## clean Si(001)-2×1, band of the Si-H stretch of SiH2 bonded to C and Si (2 modes per cell) at the reacting site after the step SiH3CH3(g) → SiH2CH3* + H* (at the two atoms of one dimer (bare Si and bare Si)), 2.4 nm² cell
PBEsol results
remark: not checked against measurements; the product may have lower forms
surface-normal component of the infrared intensity per cell: 11 km/mol

## β-Si3N4(0001) with NH2 and NH coverages of 6.0 and 6.0 nm⁻², band of the symmetric N-H stretch of weakly hydrogen-bonded NH2 bonded to Si (4 modes per cell) at the reacting site after the step N-H* + MoF6 → N-MoF5* + HF, simulation cell of 1.5 nm²
PBEsol results
remark: not checked against measurements; the product may have lower forms; rough, from few k-points
infrared band strength per cell, summed over the two in-plane axes: 320 km/mol

## α-cristobalite SiO2(101) slab bearing 4.9 single silanols (≡Si-OH) per square nanometer of surface, band of the Hf-N stretch of N bonded to two C and Hf (mixed with the torsion of CH3 bonded to C; the 3rd highest in wavenumber of 3 such; 2 modes per cell) at the reacting site after the step O-H* + Hf(NEtMe)4 → O-Hf(NEtMe)3* + HNEtMe, simulation cell of 1.6 nm²
r2SCAN+rVV10 results
remark: not checked against measurements; the product may have lower forms; less sure, as it couples to atoms that were held
surface-normal component of the infrared intensity per cell: 5.1 km/mol

## 2×1-reconstructed (100) face of germanium with each row consisting of identically oriented OH–Ge–Ge–H dimers, band of the rock of CH2 bonded to C and N (mixed with the rock of CH3 bonded to C; rock of CH3 bonded to N; the higher in wavenumber of 2 such; 2 modes per cell) at the reacting site after the step O-H* + Hf(NEtMe)4 → O-Hf(NEtMe)3* + HNEtMe, simulation cell of 1.3 nm²
r2SCAN+rVV10 results
remark: not checked against measurements; this method's intensities are noisy on Si and Ge, and weak ones by twofold or more; the product may have lower forms
surface-normal component of the infrared intensity per cell: 8.6 km/mol

## bare AlN(10-10), band of the Mo-N stretch of N bonded to two Al and Mo (one mode per cell) at the reacting site after the step MoO2Cl2 → MoO2Cl* + Cl*, simulation cell of 0.9 nm²
PBEsol results
remark: not checked against measurements; the product may have lower forms; rough, from few k-points
infrared band strength per cell, summed over the two in-plane axes: 4.4 km/mol